DFT results

## 4H-SiC, boron–silicon complex (B_C–Si_C), 4H polytype, charge 0, spin 1/2, on the quasi-cubic site of C and the quasi-cubic site of C, about C1 symmetry, nucleus: B with 4 Si at 1.92 to 1.98 Å, part of the defect and with the most spin
HSE06 results
¹¹B nuclear quadrupole coupling eQV_zz/h: 1.43 MHz
quadrupole asymmetry parameter: 0.40
Voronoi atomic spin population ρ: 0.230 electrons
N_s↑ − N_s↓ in the atom's PAW sphere: 0.010 electrons
p-orbital spin population in the atom's PAW sphere: 0.133 electrons